Computed values

compound	space group	theory	result
OsGe₂	P4/mmm, No. 123	r2SCAN	ΔHf 0.13 eV/atom
CsLuO₂	R3m, No. 160	r²SCANh	average volume per atom 17.7 A^3/atom